Computed values

When YAP (YAlO$_{3}$) (+2.4% strain along [100], no Poisson relaxation) is calculated with rMS-RPBEl, the E$_{strain}$ is 5.098 meV/atom and the σ$_{uniaxial}$ (tensile > 0) is 6.675 GPa. When LiLa$_{2}$CuO$_{2}$S$_{2}$ (P$\bar{4}$m2, No. 115) (+0.8% (100) biaxial strain) is calculated with SevenNet-0 (machine-learned potential), the E$_{strain}$ is 0.951 meV/atom and the average in-plane stress (tensile positive) is 1.094 GPa. We ran PET-OMat-S (machine-learned potential) on GeO$_{2}$ (Ima2, No. 46) (ε_[100] = +2%, uniaxial) and found that its E$_{strain}$ is 1.107 meV/atom and its σ$_{uniaxial}$ (tensile > 0) is 0.963 GPa. We ran r2SCAN+D4 on Ag$_{3}$PO$_{4}$ (P$\bar{3}$m1, No. 164) (+1% strain along [11$\bar{2}$0], no Poisson relaxation) and found that its E$_{strain}$ is 0.615 meV/atom and its σ$_{uniaxial}$ (tensile > 0) is 1.431 GPa. We ran r2SCAN on KLuSe$_{2}$ (P$\bar{3}$m1, No. 164) ((10$\bar{1}$0) in-plane biaxial strain of +2%, no out-of-plane cell relaxation) and found that its E$_{strain}$ is 6.674 meV/atom and its average in-plane stress (tensile positive) is 1.807 GPa. We ran r2SCAN+rVV10 on ilmenite-type ZnSnO$_{3}$ (+3.6% strain along [0001], no Poisson relaxation) and found that its E$_{strain}$ is 10.13 meV/atom and its σ$_{uniaxial}$ (tensile > 0) is 7.787 GPa. We ran r2SCAN on ordered Cs$_{0.5}$Rb$_{0.5}$NaTiO$_{3}$ (Amm2, No. 38) (ε_[100] = +2.4%, uniaxial) and found that its E$_{strain}$ is 5.502 meV/atom and its σ$_{uniaxial}$ (tensile > 0) is 4.789 GPa. When Ca5B3O9F (Cm) (-0.75% uniaxial strain along [010]) is calculated with MACE-MPA-0 (machine-learned potential), the E$_{strain}$ is 0.263 meV/atom and the σ$_{uniaxial}$ (tensile > 0) is -0.864 GPa. When wurtzite InN (+5.4% shear, axes [1$\bar{1}$00] and [11$\bar{2}$0]) is calculated with GFN1-xTB (tight binding), the E$_{strain}$ is 4.876 meV/atom and the τ is 1.664 GPa. When HfO2 (P42/nmc) (+1.5% uniaxial strain along [001]) is calculated with MACE-MPA-0 (machine-learned potential), the E$_{strain}$ is 1.908 meV/atom and the σ$_{uniaxial}$ (tensile > 0) is 3.511 GPa. When Cu$_{3}$TaS$_{3}$Te (R3m, No. 160) (+1.12% shear, axes [0001] and [1$\bar{1}$00]) is calculated with TM, the E$_{strain}$ is 0.309 meV/atom and the τ is 0.381 GPa. We ran PET-OMAD-S (machine-learned potential) on CuGeSbTe (R3m) (+2.4% shear strain between [0001] and [11-20]) and found that its E$_{strain}$ is 0.937 meV/atom and its τ is 0.456 GPa. When Hf$_{2}$Si (I4/mcm, No. 140) (+2.4% (001) biaxial strain) is calculated with HSEsol, the E$_{strain}$ is 20.34 meV/atom and the average in-plane stress (tensile positive) is 7.258 GPa. We ran PBEsol on Li$_{2}$O (P4$_{2}$/mnm, No. 136) (+3% (001) biaxial strain) and found that its E$_{strain}$ is 5.615 meV/atom and its average in-plane stress (tensile positive) is 3.631 GPa. We ran r2SCAN on rutile SnO$_{2}$ (P4$_{2}$/mnm, No. 136) (ε_[110] = +1.6%, uniaxial) and found that its E$_{strain}$ is 3.378 meV/atom and its σ$_{uniaxial}$ (tensile > 0) is 5.510 GPa. We ran PBEsol on K2NiF4-type Ba$_{2}$SnO$_{4}$ (+2% strain along [110], no Poisson relaxation) and found that its E$_{strain}$ is 3.562 meV/atom and its σ$_{uniaxial}$ (tensile > 0) is 3.437 GPa. We ran MACE-MPA-0 (machine-learned potential) on ZnTa$_{2}$O$_{6}$ (P4$_{2}$/mnm, No. 136) (ε_[001] = -1.5%, uniaxial) and found that its E$_{strain}$ is 2.414 meV/atom and its σ$_{uniaxial}$ (tensile > 0) is -4.358 GPa. When MgHg6Se5Te2 (R3m) (-2.4% biaxial strain in the (0001) plane, other dimensions held) is calculated with PET-OMAD-S+D3(BJ) (machine-learned potential), the E$_{strain}$ is 12.42 meV/atom and the average in-plane stress (tensile positive) is -3.011 GPa. When Bi$_{2}$O$_{2}$Se (I4/mmm, No. 139) (+1% strain along [100], no Poisson relaxation) is calculated with GAM, the E$_{strain}$ is 0.639 meV/atom and the σ$_{uniaxial}$ (tensile > 0) is 1.295 GPa. We ran LDA on ZrP$_{2}$O$_{6}$F$_{2}$ (P$\bar{3}$m1, No. 164) (+2% (0001) biaxial strain) and found that its E$_{strain}$ is 6.077 meV/atom and its average in-plane stress (tensile positive) is 3.777 GPa. We ran PBEsol on K$_{2}$HfCl$_{2}$I$_{4}$ (C2/m, No. 12) (ε_[001] = -2.4%, uniaxial) and found that its E$_{strain}$ is 1.472 meV/atom and its σ$_{uniaxial}$ (tensile > 0) is -0.567 GPa. We ran PBEsol on LiHfIrGe (F$\bar{4}$3m, No. 216) (+4.5% shear, axes [001] and [110]) and found that its E$_{strain}$ is 10.26 meV/atom and its τ is 4.923 GPa. We ran r2SCAN+rVV10 on PtSnSeS$_{2}$ (C2/m, No. 12) (-1.5% (010) biaxial strain) and found that its E$_{strain}$ is 1.634 meV/atom and its average in-plane stress (tensile positive) is -0.741 GPa. When Al$_{2}$Se$_{5}$ (I4/m, No. 87) ((001) in-plane biaxial strain of +1%, no out-of-plane cell relaxation) is calculated with PBEsol, the E$_{strain}$ is 0.613 meV/atom and the average in-plane stress (tensile positive) is 0.487 GPa.